Calculated properties

r2SCAN predicts that a complex of Sc incorporated on the Ga sublattice and H at an interstitial site in GaN (charge -1, Cs symmetry, local vibrational mode: the 2nd highest of 4) has a proportion of the vibrational mode's kinetic energy localised on the hydrogen of the defect of 0.96 and a vibration angle of the defect's H atom with respect to the c-axis of 88 degrees.

RPBE//rev-vdW-DF2 gives dissociation of adsorbed OSiO into SiO* and O* on Si-terminated t-MoSi2(112) (tetragonal) (remark: not checked against measurements; the surface itself rearranges) a surface reaction energy ΔE, each adsorbate in its own cell of 0.80 eV.

a collision-limit estimate on ωB97M(2)//PBE0-D3(BJ) gives the gas-phase reaction [Bi(OSiMe3)3]2 → 2 Bi(OSiMe3)3 (remark: not checked against measurements; at the collision or kT/h limit) a log10(k∞,max/s⁻¹) at 300 °C of 13.1.

transition-state theory on ωB97M-V//r2SCAN+rVV10 gives the reaction N-H* + APTES → N-Si(OEt)2(C3H8N)* + EtOH (APTES = (3-aminopropyl)triethoxysilane) on amorphous Si3N4 with 4.3 NH2 and 4.3 NH per nm² (1.16 nm² cell, gas at 10 Pa) (remark: r2SCAN+rVV10 missed its lab check on sticking probabilities; a higher saddle may lie on the way; crowded by its periodic images; its edge-sharing tetrahedra may be unusually reactive; one patch of a glass that a learned potential made; the slab has a lower form; with estimated vibrations) a log10 of net reaction events per site per second at 150 °C, disregarding competing reactions of -5.9, a log10 of net reaction events per site per second at 250 °C, disregarding competing reactions of -5.6, a log10 of net reaction events per site per second at 350 °C, disregarding competing reactions of -5.4 and a log10 of net reaction events per site per second at 450 °C, disregarding competing reactions of -5.3.

r2SCAN + spin-orbit coupling + Boltzmann transport with a constant mean free path gives La3Pd4Zn4 [Immm, no. 71] (r2SCAN-relaxed structure, a < b < c) (remark: not checked against measurements) a transverse orbital magnetoresistance Δρ/ρ at Bλ = 100 T nm (averaged over three axes) of 3.3 %, a transverse orbital magnetoresistance Δρ/ρ at Bλ = 1000 T nm (averaged over three axes) of 77 %, a longitudinal orbital magnetoresistance Δρ/ρ at Bℓ = 100 T nm, averaged over three axes of 1.4 % and a longitudinal orbital magnetoresistance Δρ/ρ at Bℓ = 1000 T nm, averaged over three axes of 21 %.

optB88-vdW//rev-vdW-DF2 gives NiO(acac) adsorbed on Ni(111) (acac: acetylacetonate) (remark: the same calculation in rev-vdW-DF2 missed its lab check) a reaction energy to form it from solid nickel and gaseous CH4, H2O and H2 of 4.57 eV.

r2SCAN molecular dynamics predicts that a PKA on the C sublattice of SiC [P63mc, no. 186] (4H polytype, on one of the polytype's inequivalent sites, bonded to 4 Si, 192-atom cell at 0 K, kicked about 3° off [11-20], 36° from pointing at a bonded neighbour, on a line that passes 0.2 Å from the C atom 3.1 Å ahead) (remark: not checked against measurements; from the kinematics of one head-on collision with a free atom) has a minimum xenon ion kinetic energy to reach the recoil threshold for any stable defect of 64.1 eV and a threshold electron energy for any lasting knock-on damage of 98.4 keV.

r2SCAN gives a Hf vacancy in monoclinic HfO2 [P21/c, no. 14] (total spin moment of 1 μB in the -1 charge state and 0 μB in the -2 charge state, with a metastable structure in the -2 charge state) (remark: one charge is never the lowest (negative U); such energies were too low in their lab check) a vertical emission energy for recombination of a conduction band electron with the defect in charge state -1 of 1.24 eV.